First-principles data

formula  symmetry  theory  highest phonon frequency ω_max [1/cm]  average phonon wavenumber [1/cm]  Debye characteristic temperature from the first moment of the phonon spectrum [K]  width of the largest phonon bandgap [1/cm]  vibrational energy at 0 K [meV atom⁻¹]  c_V(298 K) [J/(g K)]
hexagonal LaPd2Al3  P6/mmm, No. 191  DFT-r2SCAN  404  175  336  7  32.6  0.322